{"compound": "RbGaH4", "space_group": "F-43m", "method": "r²SCAN", "ρ [g cm⁻³]": 2.458, "⟨d_NN⟩ [angstrom]": 1.841, "lattice constant a [angstrom]": 7.549, "mean distance between the rubidium site and the 12 closest atoms [angstrom]": 3.139}
{"compound": "As4B5In2P3", "space_group": "R3m, rhombohedral", "method": "GGA-PBEsol", "ρ [g cm⁻³]": 5.114, "⟨d_NN⟩ [angstrom]": 2.157, "lattice constant a [angstrom]": 3.300, "length of lattice vector c [angstrom]": 69.86, "mean distance between the boron site and the 4 closest atoms [angstrom]": 2.020}
{"compound": "InTe", "space_group": "P-6m2, hexagonal", "method": "r2SCAN+D3(BJ)", "ρ [g cm⁻³]": 5.596, "⟨d_NN⟩ [angstrom]": 2.813, "lattice constant a [angstrom]": 4.319, "length of lattice vector c [angstrom]": 17.82, "mean distance between the tellurium site and the 3 closest atoms [angstrom]": 2.847, "lab value": "InTe (I4/mcm): density 6.29 g/cm³ (298 K)"}
{"compound": "Hf2N4WZr", "space_group": "Pmm2, orthorhombic", "method": "r²SCAN", "ρ [g cm⁻³]": 12.70, "⟨d_NN⟩ [angstrom]": 2.223, "lattice constant a [angstrom]": 3.054, "lattice parameter b [angstrom]": 5.560, "length of lattice vector c [angstrom]": 5.299, "mean distance between the tungsten site and the 6 closest atoms [angstrom]": 2.202}
{"compound": "O6PbSc2Sn", "space_group": "R3, rhombohedral", "method": "GGA-PBEsol", "ρ [g cm⁻³]": 6.575, "⟨d_NN⟩ [angstrom]": 2.095, "lattice constant a [angstrom]": 5.527, "length of lattice vector c [angstrom]": 14.66, "mean distance between the scandium site and the 6 closest atoms [angstrom]": 2.132}
{"compound": "HSb", "space_group": "P21/m, monoclinic", "method": "rev-vdW-DF2", "ρ [g cm⁻³]": 4.776, "⟨d_NN⟩ [angstrom]": 1.731, "lattice parameter b [angstrom]": 4.399, "β angle of the conventional unit cell [deg]": 115.4, "mean distance between the Sb site and its first-shell neighbors [angstrom]": 1.731}
{"compound": "InLa2Si", "space_group": "P4/mmm, tetragonal", "method": "r²SCAN", "ρ [g cm⁻³]": 6.251, "⟨d_NN⟩ [angstrom]": 3.204, "lattice constant a [angstrom]": 3.951, "length of lattice vector c [angstrom]": 7.160, "mean distance between the silicon site and the 8 closest atoms [angstrom]": 3.191}
{"compound": "Cu3NbS2Te2", "space_group": "Cmm2", "method": "r²SCAN", "ρ [g cm⁻³]": 5.330, "⟨d_NN⟩ [angstrom]": 2.396, "lattice constant a [angstrom]": 7.958, "lattice parameter b [angstrom]": 8.290, "length of lattice vector c [angstrom]": 5.695, "mean distance between the niobium site and the 2 closest atoms [angstrom]": 2.310}
{"compound": "SrCa3As2", "space_group": "Immm", "method": "r²SCAN", "ρ [g cm⁻³]": 3.452, "⟨d_NN⟩ [angstrom]": 3.011, "mean nearest-neighbour distance of Sr [angstrom]": 3.190, "mean nearest-neighbour distance of Ca [angstrom]": 3.010}
{"compound": "FePt2Sb", "space_group": "I4/mmm, tetragonal", "method": "GGA-PBEsol", "ρ [g cm⁻³]": 15.10, "⟨d_NN⟩ [angstrom]": 2.767, "lattice constant a [angstrom]": 3.913, "length of lattice vector c [angstrom]": 8.156, "mean distance between the platinum site and the 12 closest atoms [angstrom]": 2.806}
{"compound": "AsAu3Se4", "space_group": "P-43m, cubic", "method": "r²SCAN", "ρ [g cm⁻³]": 7.941, "⟨d_NN⟩ [angstrom]": 2.533, "lattice constant a [angstrom]": 5.899, "mean distance between the gold site and the 4 closest atoms [angstrom]": 2.569}
{"compound": "ordered Mg0.25Cd0.25Zn0.5Se", "space_group": "R3m, rhombohedral", "method": "r²SCAN", "ρ [g cm⁻³]": 4.823, "⟨d_NN⟩ [angstrom]": 2.495, "lattice constant a [angstrom]": 4.130, "length of lattice vector c [angstrom]": 40.79, "mean distance between the selenium site and the 4 closest atoms [angstrom]": 2.538}
{"compound": "MgAg4Sn", "space_group": "F-43m", "method": "r²SCAN", "ρ [g cm⁻³]": 8.130, "⟨d_NN⟩ [angstrom]": 2.900, "lattice constant a [angstrom]": 7.771, "mean distance between the silver site and the 6 closest atoms [angstrom]": 2.748}
{"compound": "1T-PdS2", "method": "r2SCAN+D3(BJ)", "ρ [g cm⁻³]": 5.439, "⟨d_NN⟩ [angstrom]": 2.393, "lattice constant a [angstrom]": 3.556, "length of lattice vector c [angstrom]": 4.754, "mean distance between the sulfur site and the 3 closest atoms [angstrom]": 2.393, "lab value": "PdS2 (Pbca): density 4.75 g/cm³"}
{"compound": "BCu3Mg", "space_group": "P63/mmc, hexagonal", "method": "r²SCAN", "ρ [g cm⁻³]": 6.324, "⟨d_NN⟩ [angstrom]": 2.179, "lattice constant a [angstrom]": 5.604, "length of lattice vector c [angstrom]": 4.358, "mean distance between the copper site and the 2 closest atoms [angstrom]": 2.066}
{"compound": "InN4Sc2Y", "space_group": "P2/m, monoclinic", "method": "GGA-PBEsol", "ρ [g cm⁻³]": 5.900, "⟨d_NN⟩ [angstrom]": 2.272, "lattice constant a [angstrom]": 5.620, "lattice parameter b [angstrom]": 3.273, "length of lattice vector c [angstrom]": 5.688, "β angle of the conventional unit cell [deg]": 109.9}
{"compound": "AuCoP", "space_group": "P4/nmm, tetragonal", "method": "r²SCAN", "ρ [g cm⁻³]": 11.37, "⟨d_NN⟩ [angstrom]": 2.280, "lattice constant a [angstrom]": 3.895, "length of lattice vector c [angstrom]": 5.524}
{"compound": "Al2Se4Sr", "space_group": "I422, tetragonal", "method": "r²SCAN", "ρ [g cm⁻³]": 4.011, "⟨d_NN⟩ [angstrom]": 2.526, "lattice constant a [angstrom]": 7.831, "length of lattice vector c [angstrom]": 6.176, "mean distance between the strontium site and the 8 closest atoms [angstrom]": 3.305}
{"compound": "BiLi3Mg2O6", "space_group": "C2/m, monoclinic", "method": "r²SCAN", "ρ [g cm⁻³]": 5.214, "⟨d_NN⟩ [angstrom]": 2.116, "lattice constant a [angstrom]": 5.286, "lattice parameter b [angstrom]": 9.170, "length of lattice vector c [angstrom]": 5.219, "β angle of the conventional unit cell [deg]": 109.5}
{"compound": "Au3Mo", "space_group": "P63/mmc, hexagonal", "method": "r²SCAN", "ρ [g cm⁻³]": 16.70, "⟨d_NN⟩ [angstrom]": 2.812, "lattice constant a [angstrom]": 5.897, "length of lattice vector c [angstrom]": 4.537, "mean distance between the gold site and the 12 closest atoms [angstrom]": 2.897}
{"compound": "ReS3SeV", "space_group": "P3m1, trigonal", "method": "r2SCAN+D3(BJ)", "ρ [g cm⁻³]": 6.548, "⟨d_NN⟩ [angstrom]": 2.381, "lattice constant a [angstrom]": 3.196, "length of lattice vector c [angstrom]": 11.82, "mean distance between the vanadium site and the 6 closest atoms [angstrom]": 2.345}
{"compound": "MnPd5", "space_group": "Cmmm, orthorhombic", "method": "r²SCAN", "ρ [g cm⁻³]": 10.92, "⟨d_NN⟩ [angstrom]": 2.744, "lattice constant a [angstrom]": 3.892, "lattice parameter b [angstrom]": 11.76, "length of lattice vector c [angstrom]": 3.904, "mean distance between the manganese site and the 12 closest atoms [angstrom]": 2.751}
{"compound": "Bi3Mg2SbSi2", "space_group": "C2, monoclinic", "method": "GGA-PBEsol", "ρ [g cm⁻³]": 5.535, "⟨d_NN⟩ [angstrom]": 2.676, "lattice constant a [angstrom]": 13.61, "lattice parameter b [angstrom]": 6.577, "length of lattice vector c [angstrom]": 6.489, "β angle of the conventional unit cell [deg]": 118.1}
{"compound": "Ba2O6SnZr", "space_group": "Fm-3m, cubic", "method": "r²SCAN", "ρ [g cm⁻³]": 6.668, "⟨d_NN⟩ [angstrom]": 2.248, "lattice constant a [angstrom]": 8.331, "mean distance between the zirconium site and the 6 closest atoms [angstrom]": 2.095}